Calculated properties

We ran SevenNet-0 (machine-learned potential) on CdZn$_3$Ge$_4$N$_8$ (space group P1) and found that its bulk modulus B is 156 GPa. When Mo$_2$S$_2$SeTe (space group Pm) is calculated with MACE-MPA-0+D3(BJ) (machine-learned potential), the bulk modulus B is 56 GPa. When Mg2B (space group P-3m1) is calculated with PET-MAD-S 1.6 (machine-learned potential), the bulk modulus B is 60 GPa. When Mg$_2$KCsAs$_2$ (space group P4mm) is calculated with r2SCAN, the bulk modulus B is 21 GPa. When SnGa$_2$Y$_4$Ge$_3$ (space group Cm) is calculated with r2SCAN, the bulk modulus B is 76 GPa. We ran PET-OMat-S (machine-learned potential) on AgNaC$_2$ (space group P4/mmm) and found that its bulk modulus B is 38 GPa. We ran PET-MAD-S 1.6 (machine-learned potential) on Ga$_4$Ru$_4$Ba$_3$ (space group I$\bar{4}$3m) and found that its bulk modulus B is 69 GPa. When Ta2Mo (space group P-3m1) is calculated with MACE-MPA-0 (machine-learned potential), the bulk modulus B is 244 GPa.